{"formula": "a-InGaO (In:Ga = 1:2)", "case": "O atom (bonded to 2 In and 1 Ga; to 3 In and 1 Ga without the defect; 2.24 Å from the defect) at an O vacancy (charge +2; the missing O was bonded to 1 In and 2 Ga; nearest metals Ga at 2.1 Å, In at 2.1 Å, Ga at 2.2 Å, Ga at 2.6 Å and Ga at 3.4 Å)", "xc": "HSE06 on r2SCAN geometries", "remark": "such values missed their lab check; a learned potential made the glass", "oxygen-17 quadrupolar coupling C_Q [MHz]": 3.89}
{"formula": "In-Ga-Zn oxide (amorphous, 1:3:2 metal atomic ratio)", "case": "O atom (bonded to 2 Ga and 1 Zn; 3.01 Å from the defect) at an O vacancy holding one H (charge +1; as H on metal; the missing O was bonded to 1 Ga and 3 Zn; nearest metals Zn at 1.9 Å, Zn at 1.9 Å, Ga at 2.4 Å, Zn at 3.0 Å and Ga at 3.4 Å)", "xc": "HSE06 on r2SCAN geometries", "remark": "such values missed their lab check; a learned potential made the glass", "oxygen-17 quadrupolar coupling C_Q [MHz]": 6.27}